Relaxed structures from a DFT study of interstitial Cu at the In core of the 90° Shockley partial in InP (F-43m)

They can include metastable forms and reference structures, such as a clean host or a free molecule. Learned potentials proposed many of the starting structures, and made any amorphous part.

The defect in the dipole's cell (CuIn288P288, charge +3), relaxed in r2SCAN:
577
Lattice="20.4103 -20.5032 0.021 22.9027 20.5032 -0.0398 0 0 16.707" pbc="T T T"
P 16.28 -14.091 0.014
P 23.509 -14.093 0.011
In 25.886 -13.192 0.009
P 11.419 -10.675 0.022
P 25.875 -10.65 0.008
In 13.84 -9.799 0.018
In 28.278 -9.816 0.016
P 28.305 -7.266 0.009
P 13.887 -7.217 0.017
In 8.943 -6.411 0.01
In 30.703 -6.425 0.022
P 30.783 -3.862 0.006
P 37.693 -3.928 -0.003
P 3.513 -0.458 0.016
P 19.348 -0.449 -0.008
In 14.821 0.65 0.045
P 36.88 2.935 -0.008
P 22.074 2.99 -0.013
In 17.439 3.941 -0.012
In 24.496 3.865 -0.017
P 24.601 6.418 -0.01
P 31.886 6.356 0.036
P 17.455 6.47 0.003
In 34.309 7.242 -0.008
In 19.854 7.299 -0.009
In 27.023 7.258 -0.003
P 12.65 9.798 -0.009
P 19.845 9.843 0.001
P 27.051 9.819 -0.009
In 15.047 10.637 0.032
In 22.242 10.696 -0.013
In 29.47 10.663 0.005
P 29.433 13.23 -0.019
P 22.18 13.251 -0.018
In 17.393 14.029 -0.006
In 24.582 14.095 -0.026
In 19.637 17.493 -0.034
In 31.871 3.776 0.108
P 15.006 13.18 0.087
In 33.186 -3.084 0.285
In 12.159 0.756 0.72
P 33.934 -0.615 0.897
P 36.006 -0.629 1.739
P 12.714 -3.652 2.013
P 30.047 -0.497 1.998
P 22.979 -0.435 2.025
In 25.414 0.448 1.972
In 40.853 0.449 2.038
P 11.431 3.101 2.003
In 6.739 3.915 2.034
In 23.223 17.509 2.046
P 22.857 20.058 2.045
P 17.627 -17.507 2.089
In 20.031 -16.643 2.095
P 19.912 -14.091 2.094
P 27.088 -14.057 2.089
In 15.027 -13.268 2.102
In 22.311 -13.232 2.095
P 15.036 -10.686 2.104
P 22.285 -10.678 2.089
P 29.457 -10.696 2.097
In 31.859 -9.884 2.09
In 10.218 -9.781 2.114
In 17.464 -9.832 2.093
In 24.68 -9.811 2.093
P 31.844 -7.354 2.092
P 17.522 -7.265 2.091
P 24.72 -7.26 2.084
P 10.233 -7.187 2.099
In 19.949 -6.412 2.084
In 27.12 -6.416 2.088
In 12.659 -6.273 2.07
P 20.107 -3.853 2.078
P 27.226 -3.861 2.071
P 5.203 -3.845 2.098
In 36.514 -3.141 2.099
In 7.632 -3.017 2.122
In 22.533 -2.972 2.068
In 29.623 -3.036 2.089
In 15.265 -2.941 2.051
P 7.156 -0.462 2.114
P 15.816 -0.426 2.105
In 4.685 0.434 2.085
In 18.242 0.439 2.1
P 4.393 2.981 2.077
P 18.5 2.989 2.088
P 25.719 2.994 2.055
In 35.544 3.717 2.078
In 28.173 3.824 2.067
In 20.909 3.857 2.081
In 13.858 3.953 2.091
P 35.509 6.314 2.069
P 21.007 6.412 2.082
P 28.247 6.391 2.078
P 13.847 6.478 2.085
In 30.681 7.232 2.129
In 9.073 7.27 2.071
In 16.26 7.279 2.096
In 23.411 7.278 2.081
P 16.247 9.817 2.115
P 23.435 9.836 2.079
P 30.708 9.816 2.095
In 18.642 10.67 2.092
In 25.845 10.684 2.078
P 18.586 13.219 2.092
P 25.802 13.247 2.068
In 20.972 14.087 2.074
In 28.215 14.092 2.072
P 20.839 16.643 2.055
In 34.226 -6.533 2.221
P 33.035 2.882 2.247
P 34.165 -3.998 2.407
In 32.351 0.415 2.644
Cu 11.338 1.253 3.203
In 28.832 0.429 4.034
In 37.084 0.428 3.986
P 26.445 -0.438 4.123
P 39.568 -0.437 4.051
In 21.84 0.441 4.132
P 36.852 2.97 4.146
In 39.288 3.839 4.129
In 24.519 3.86 4.146
P 24.44 16.645 4.138
In 19.639 17.528 4.131
P 21.234 -17.518 4.181
In 23.619 -16.646 4.188
P 16.277 -14.104 4.181
P 23.506 -14.099 4.184
In 18.693 -13.244 4.181
In 25.889 -13.231 4.185
P 11.422 -10.685 4.195
P 18.677 -10.685 4.179
P 25.856 -10.689 4.179
In 28.253 -9.866 4.18
In 13.83 -9.769 4.179
In 21.088 -9.828 4.177
P 21.14 -7.271 4.171
P 28.251 -7.329 4.175
P 13.858 -7.173 4.17
In 30.662 -6.586 4.187
In 16.317 -6.381 4.17
In 23.545 -6.4 4.17
In 9.021 -6.303 4.193
P 30.641 -4.066 4.162
P 37.705 -3.9 4.201
P 16.439 -3.817 4.159
P 23.687 -3.845 4.159
P 9.04 -3.687 4.187
In 3.937 -3.011 4.181
In 18.913 -2.98 4.158
In 26.094 -2.983 4.157
In 11.564 -2.871 4.189
P 3.562 -0.458 4.176
P 19.42 -0.454 4.152
In 1.139 0.437 4.155
In 14.598 0.427 4.166
In 8.017 0.657 4.175
P 29.361 2.946 4.179
P 14.905 2.99 4.184
P 22.1 2.991 4.155
P 7.931 3.146 4.169
In 17.318 3.842 4.171
In 10.338 3.934 4.227
P 31.882 6.348 4.241
P 17.412 6.397 4.181
P 24.62 6.42 4.161
P 10.283 6.461 4.168
In 34.311 7.228 4.163
In 12.674 7.321 4.17
In 19.814 7.257 4.169
In 27.04 7.274 4.163
P 12.643 9.846 4.175
P 19.83 9.81 4.175
P 27.077 9.844 4.163
In 15.058 10.63 4.211
In 22.227 10.678 4.167
In 29.499 10.71 4.175
P 22.175 13.235 4.161
P 29.498 13.295 4.158
In 17.397 14.05 4.186
In 24.575 14.086 4.154
In 31.853 3.768 4.33
P 15.028 13.163 4.263
P 12.075 -0.351 4.443
In 32.927 -3.121 4.486
P 32.253 -0.634 5.122
P 30.175 -0.632 5.944
P 36.124 -0.501 6.131
In 40.816 0.436 6.14
P 20.106 -3.849 6.243
In 29.584 -3.124 6.235
In 7.634 -3.006 6.25
In 22.532 -2.972 6.248
P 15.831 -0.422 6.225
P 22.944 -0.433 6.248
In 18.243 0.433 6.218
In 25.358 0.46 6.24
P 18.506 2.984 6.245
P 25.693 3.003 6.248
In 20.912 3.854 6.238
In 28.134 3.852 6.24
In 23.414 7.273 6.247
P 25.805 13.245 6.241
In 20.977 14.099 6.246
In 28.218 14.092 6.242
P 20.837 16.656 6.222
In 23.223 17.519 6.223
P 22.852 20.069 6.183
P 17.605 -17.515 6.259
In 20.017 -16.656 6.265
P 19.902 -14.101 6.271
P 27.095 -14.049 6.279
In 15.071 -13.224 6.269
In 22.303 -13.242 6.273
P 15.053 -10.655 6.259
P 22.278 -10.688 6.268
P 29.458 -10.673 6.272
In 31.861 -9.863 6.296
In 10.219 -9.789 6.285
In 17.478 -9.814 6.264
In 24.673 -9.821 6.264
P 17.527 -7.251 6.252
P 24.708 -7.272 6.26
P 31.846 -7.329 6.3
P 10.236 -7.195 6.282
In 19.954 -6.406 6.256
In 27.11 -6.447 6.265
In 12.672 -6.306 6.288
P 27.191 -3.896 6.256
P 5.209 -3.844 6.265
P 12.744 -3.706 6.322
In 36.507 -3.047 6.272
In 15.281 -2.932 6.274
P 7.172 -0.446 6.258
In 4.707 0.436 6.256
P 4.402 2.984 6.253
P 11.475 3.05 6.317
In 35.639 3.841 6.276
In 6.746 3.921 6.304
In 13.833 3.982 6.274
P 21.008 6.41 6.253
P 28.235 6.411 6.26
P 35.559 6.402 6.253
P 13.857 6.501 6.253
In 9.077 7.295 6.26
In 16.267 7.288 6.271
In 30.666 7.256 6.306
P 16.253 9.824 6.298
P 23.437 9.832 6.253
P 30.702 9.831 6.27
In 18.65 10.666 6.263
In 25.849 10.681 6.25
P 18.598 13.212 6.264
In 34.239 -6.521 6.367
P 33.221 2.939 6.428
P 34.191 -3.981 6.483
In 33.845 0.464 6.816
In 12.059 0.591 6.854
In 29.133 0.435 8.186
In 37.361 0.405 8.163
In 14.55 0.604 8.19
P 21.228 -17.52 8.35
P 21.139 -7.262 8.349
P 13.897 -7.242 8.341
In 16.335 -6.402 8.349
In 23.548 -6.396 8.349
P 37.695 -3.924 8.349
P 16.481 -3.841 8.339
P 23.696 -3.837 8.337
In 18.934 -2.989 8.336
In 26.104 -2.96 8.337
P 19.353 -0.453 8.321
P 39.748 -0.453 8.271
P 26.644 -0.434 8.25
In 1.134 0.431 8.319
In 21.766 0.443 8.324
P 36.88 2.936 8.343
P 22.075 2.989 8.333
P 29.394 2.974 8.306
P 15.02 3.113 8.333
In 17.404 3.914 8.338
In 24.496 3.865 8.334
In 39.29 3.854 8.321
P 24.6 6.419 8.343
In 34.308 7.239 8.347
In 19.847 7.292 8.346
In 27.022 7.259 8.35
P 27.051 9.821 8.345
In 22.243 10.697 8.342
P 29.433 13.233 8.34
P 22.186 13.254 8.335
In 17.396 14.034 8.348
In 24.589 14.102 8.331
P 24.458 16.662 8.311
In 19.64 17.495 8.317
In 23.613 -16.649 8.363
P 16.28 -14.091 8.361
P 23.514 -14.095 8.356
In 18.696 -13.235 8.36
In 25.888 -13.187 8.356
P 11.419 -10.679 8.378
P 18.675 -10.674 8.356
P 25.876 -10.645 8.352
In 13.844 -9.817 8.357
In 21.088 -9.82 8.355
In 28.278 -9.809 8.357
P 28.305 -7.26 8.356
In 8.944 -6.412 8.369
In 30.704 -6.422 8.376
P 30.783 -3.86 8.359
P 8.85 -3.846 8.371
In 3.963 -2.991 8.363
In 11.286 -3.011 8.368
P 3.588 -0.439 8.36
In 8.136 0.496 8.41
P 7.941 3.039 8.364
In 10.295 3.963 8.355
P 31.885 6.354 8.391
P 10.264 6.485 8.354
P 17.451 6.452 8.354
In 12.67 7.29 8.351
P 12.654 9.818 8.353
P 19.846 9.839 8.354
In 15.053 10.647 8.389
In 29.47 10.665 8.36
P 15.009 13.189 8.442
P 10.47 -0.534 8.468
In 31.87 3.775 8.463
In 33.186 -3.083 8.639
P 33.934 -0.613 9.25
P 36.007 -0.626 10.09
P 15.698 -0.382 10.292
In 25.397 0.445 10.334
P 17.626 -17.505 10.437
In 20.03 -16.643 10.44
P 19.913 -14.091 10.444
P 27.077 -14.035 10.437
In 22.314 -13.233 10.444
P 22.286 -10.679 10.441
P 29.449 -10.657 10.449
In 17.464 -9.83 10.448
In 24.682 -9.812 10.444
P 17.521 -7.261 10.445
P 24.721 -7.261 10.437
P 31.846 -7.345 10.449
In 12.674 -6.364 10.409
In 19.949 -6.408 10.439
In 27.12 -6.417 10.439
P 27.227 -3.862 10.425
P 12.759 -3.78 10.351
P 20.102 -3.848 10.434
In 22.53 -2.973 10.423
In 29.623 -3.037 10.444
In 15.258 -2.923 10.387
P 30.048 -0.498 10.356
P 22.954 -0.434 10.391
In 18.154 0.44 10.367
In 40.857 0.451 10.375
P 4.382 2.987 10.432
P 18.501 2.983 10.426
P 25.713 2.99 10.408
In 35.545 3.715 10.431
In 28.168 3.82 10.421
In 6.725 3.935 10.422
In 13.852 3.925 10.418
In 20.908 3.854 10.424
P 35.51 6.311 10.422
P 21.006 6.409 10.435
P 28.243 6.387 10.431
P 13.845 6.458 10.442
In 9.052 7.317 10.425
In 16.254 7.271 10.442
In 23.41 7.278 10.433
P 23.436 9.837 10.433
P 30.703 9.809 10.448
In 18.641 10.667 10.444
In 25.847 10.689 10.433
P 18.586 13.217 10.445
P 25.808 13.253 10.423
In 20.972 14.087 10.426
In 28.221 14.109 10.431
P 20.839 16.644 10.407
In 23.222 17.511 10.397
P 22.862 20.061 10.364
In 15.03 -13.274 10.453
P 15.039 -10.693 10.452
In 31.86 -9.875 10.451
In 10.212 -9.791 10.472
P 10.225 -7.2 10.459
P 5.216 -3.828 10.461
In 36.516 -3.137 10.452
In 7.63 -2.931 10.479
In 4.722 0.442 10.482
In 11.467 0.591 10.451
P 11.435 3.103 10.462
In 30.677 7.226 10.483
P 16.248 9.811 10.469
In 34.228 -6.528 10.576
P 7.16 -0.389 10.566
P 33.036 2.881 10.601
P 34.167 -3.993 10.761
In 32.352 0.415 11
In 37.088 0.428 12.337
P 12.443 -0.54 12.442
P 39.573 -0.435 12.394
In 28.827 0.427 12.389
P 21.213 -17.517 12.532
In 23.597 -16.644 12.535
P 16.278 -14.102 12.537
P 23.5 -14.096 12.537
In 18.695 -13.244 12.533
In 25.884 -13.225 12.54
P 11.423 -10.693 12.549
P 18.677 -10.684 12.533
P 25.851 -10.683 12.535
In 28.245 -9.853 12.538
In 13.838 -9.794 12.536
In 21.09 -9.829 12.531
P 21.14 -7.27 12.525
P 28.249 -7.319 12.532
P 13.869 -7.208 12.528
In 30.662 -6.583 12.544
In 16.313 -6.369 12.519
In 23.546 -6.402 12.525
In 9.018 -6.275 12.546
P 30.642 -4.064 12.517
P 16.428 -3.793 12.506
P 23.685 -3.847 12.514
P 9.041 -3.652 12.545
In 3.923 -3.003 12.534
In 11.608 -3 12.496
In 18.905 -2.968 12.51
In 26.093 -2.988 12.511
P 3.499 -0.461 12.511
P 19.312 -0.427 12.478
P 26.44 -0.442 12.477
In 1.101 0.437 12.495
In 21.767 0.44 12.477
In 14.797 0.47 12.503
P 29.357 2.944 12.533
P 14.954 3.011 12.512
P 22.088 2.986 12.504
P 36.854 2.97 12.499
P 7.877 3.132 12.514
In 39.29 3.84 12.481
In 17.359 3.862 12.517
In 24.511 3.854 12.498
P 17.418 6.408 12.532
P 24.617 6.416 12.513
P 10.26 6.522 12.514
In 34.31 7.221 12.517
In 12.667 7.311 12.523
In 19.82 7.262 12.522
In 27.037 7.273 12.516
P 12.648 9.84 12.53
P 19.83 9.813 12.528
P 27.077 9.843 12.516
In 22.227 10.678 12.521
In 29.499 10.712 12.527
P 22.172 13.234 12.514
P 29.501 13.299 12.511
In 17.397 14.05 12.538
In 24.571 14.085 12.508
P 24.429 16.641 12.491
In 19.638 17.528 12.482
P 37.705 -3.9 12.553
In 8.302 0.611 12.65
In 10.25 4.005 12.56
P 31.88 6.344 12.595
In 15.059 10.628 12.563
P 15.029 13.162 12.616
In 31.852 3.765 12.684
In 32.928 -3.12 12.84
P 32.254 -0.633 13.477
In 10.778 0.564 13.973
P 30.176 -0.631 14.298
P 36.13 -0.5 14.485
In 40.802 0.434 14.495
P 22.832 20.066 14.536
P 17.597 -17.516 14.616
In 20.008 -16.655 14.621
P 19.9 -14.101 14.626
P 27.077 -14.047 14.64
In 15.073 -13.223 14.629
In 22.302 -13.243 14.627
P 15.053 -10.653 14.628
P 22.278 -10.688 14.623
P 29.45 -10.659 14.631
In 31.86 -9.867 14.645
In 10.215 -9.793 14.633
In 17.477 -9.809 14.616
In 24.673 -9.823 14.623
P 24.709 -7.274 14.617
P 10.23 -7.2 14.629
P 17.523 -7.243 14.604
In 19.951 -6.4 14.608
In 27.11 -6.448 14.625
In 12.674 -6.348 14.64
P 5.195 -3.855 14.61
P 27.192 -3.897 14.612
P 20.097 -3.84 14.594
In 29.584 -3.123 14.59
In 15.265 -2.953 14.634
In 22.526 -2.971 14.599
In 36.508 -3.047 14.626
In 7.597 -2.939 14.605
P 6.971 -0.436 14.583
P 22.91 -0.428 14.585
In 4.596 0.434 14.607
In 18.22 0.437 14.611
In 25.335 0.458 14.584
P 4.357 2.986 14.606
P 11.438 2.995 14.583
P 18.512 2.985 14.603
P 25.685 3 14.6
In 28.128 3.849 14.593
In 35.642 3.84 14.63
In 6.704 3.918 14.602
In 13.819 3.896 14.593
In 20.921 3.853 14.595
P 13.839 6.433 14.597
P 21.009 6.409 14.607
P 28.232 6.408 14.612
P 35.561 6.401 14.608
In 9.053 7.313 14.607
In 16.245 7.262 14.622
In 23.415 7.27 14.6
P 23.435 9.828 14.606
P 30.7 9.827 14.622
In 18.639 10.654 14.616
In 25.846 10.676 14.603
P 18.591 13.202 14.617
P 25.799 13.237 14.594
In 20.969 14.092 14.599
In 28.211 14.088 14.592
P 20.828 16.65 14.575
In 23.212 17.516 14.575
P 31.847 -7.332 14.653
In 34.239 -6.522 14.72
P 12.754 -3.757 14.663
P 15.775 -0.419 14.658
In 30.664 7.252 14.658
P 16.242 9.803 14.65
P 34.192 -3.982 14.836
P 33.223 2.938 14.781
In 33.848 0.463 15.171
P 10.415 -0.55 16.263
In 29.131 0.436 16.534
In 37.361 0.404 16.522
In 11.27 -2.985 16.642
P 39.749 -0.454 16.634
P 26.641 -0.432 16.589
In 10.212 3.935 16.599
P 21.215 -17.52 16.711
In 23.6 -16.645 16.716
In 18.696 -13.235 16.715
P 18.675 -10.674 16.708
In 21.087 -9.82 16.709
P 21.138 -7.261 16.699
In 16.333 -6.402 16.705
In 23.546 -6.395 16.702
P 8.843 -3.846 16.702
P 16.479 -3.84 16.698
P 23.695 -3.836 16.687
In 3.949 -3.002 16.702
In 18.934 -2.987 16.696
In 26.103 -2.958 16.69
In 1.083 0.429 16.69
In 8.096 0.444 16.658
In 21.766 0.444 16.681
P 7.888 2.995 16.671
P 29.394 2.976 16.658
P 15.043 3.168 16.693
In 39.29 3.854 16.68
P 10.261 6.455 16.681
In 12.669 7.267 16.686
P 24.446 16.653 16.663
